Simulation summary

At the r²SCAN+rVV10 level, the band of the umbrella of CH3 bonded to N (mixed with the antisymmetric deformation of CH3 bonded to N; 7 modes per cell) at the reacting site after the step Ti(NMe2)4 → Ti(NMe2)3* + NMe2* on Ru(0001) with no preadsorbed species (A_cell = 1.0 nm²) (remark: the product may have lower forms) shows a contribution of the assigned motion to the band of 80 %.

At the r²SCAN+rVV10 level, the band of the bend of OH bonded to Si and Sn (one mode per cell) at the reacting site before the step Sn-O-H* + HfCl4 → Sn-O-HfCl3* + HCl (earlier: SnCl4 binds at O-H and loses Cl as HCl, then H2O replaces the grafted group's Cl with OH, releasing HCl (three times)) on α-cristobalite SiO2(101) with 4.9 single silanols per nm² (1.6 nm² cell) shows a contribution of the assigned motion to the band of 54 %.

According to r²SCAN+rVV10, the band of the antisymmetric Hf-N stretch of NH2 bonded to Hf (mixed with the motion of the slab's own bonds; the higher in wavenumber of 2 such; one mode per cell) at the reacting site after the step N-H* + N-Hf(NH2)3* → (N)2Hf(NH2)2* + NH3 (earlier: HfCl4 binds at N-H and loses Cl as HCl, then NH3 replaces the grafted group's Cl with NH2, releasing HCl (three times)) on β-Si3N4(0001) with 6.0 NH2 and 6.0 NH per nm² (1.5 nm² cell) (remark: the product may have lower forms; less sure, as it couples to atoms that were held) has a contribution of the assigned motion to the band of 15 %.

At the r²SCAN+rVV10 level, the band of the rock of CH3 bonded to C (mixed with the C-C stretch of CH3 bonded to C; the lower in wavenumber of 2 such; one mode per cell) at the reacting site after the step EtSH → SEt* + H* (EtSH dissociates at a bond to H) on Mo(110) with no preadsorbed species (A_cell = 1.1 nm²) (remark: the product may have lower forms) shows a contribution of the assigned motion to the band of 47 %.

According to r²SCAN+rVV10, the band of the bend of OH bonded to Al and In (mixed with the bend of OH bonded to two Zn; the lower in wavenumber of 2 such; one mode per cell) at the reacting site before the step O-AlCl2* + H2O → O-AlCl(OH)* + HCl (earlier: AlCl3 monomer binds at O-H and loses Cl as HCl) on a-InGaZnO4 surface at a coverage of 6.9 OH/nm² (A_cell = 1.2 nm²) (remark: one small patch, and a learned potential made the glass) has a contribution of the assigned motion to the band of 57 %.

At the r²SCAN+rVV10 level, the band of the bend of OH bonded to two Hf (mixed with the antisymmetric Hf-O stretch of O bonded to two Hf; the 4th highest in wavenumber of 5 such; one mode per cell) at the reacting site before the step O-HfCl3* + H2O → O-HfCl2(OH)* + HCl (earlier: HfCl4 binds at O-H and loses Cl as HCl) on a-HfO2 surface at a coverage of 6.7 OH/nm² (A_cell = 1.2 nm²) (remark: one small patch, and a learned potential made the glass) shows a contribution of the assigned motion to the band of 77 %.

According to r²SCAN+rVV10, the band of the symmetric Mo-F stretch of F bonded to Mo (mixed with the Al-O stretch of OH bonded to two Al; bend of OH bonded to two Al; one mode per cell) at the reacting site before the step O-H* + O-MoF5* → (O)2MoF4* + HF (earlier: MoF6 binds at O-H and loses F as HF) on hydroxylated α-Al2O3(0001), with 15.3 bridging OH per nm² (1.4 nm² cell) (remark: less sure, as it couples to atoms that were held) has a contribution of the assigned motion to the band of 33 %.

According to r²SCAN+rVV10, the band of the scissor of NH2 bonded to Hf (mixed with the scissor of NH2 bonded to Al; 3 modes per cell) at the reacting site before the step N-H* + N-Hf(NH2)3* → (N)2Hf(NH2)2* + NH3 (earlier: HfCl4 binds at N-H and loses Cl as HCl, then NH3 replaces the grafted group's Cl with NH2, releasing HCl (three times)) on saturated AlN(10-10) with one Al–NH2 bond per topmost Al and one N–H bond per topmost N (A_cell = 0.9 nm²) has a contribution of the assigned motion to the band of 64 %.